{"compound": "Chevrel-phase Mo6DySe8", "system": "(11-20) surface", "method": "the study of adsorption in HSE06+D4 (starting from r²SCAN's structures)", "E_ads(H) from HSE06+D4 [eV]": -0.05}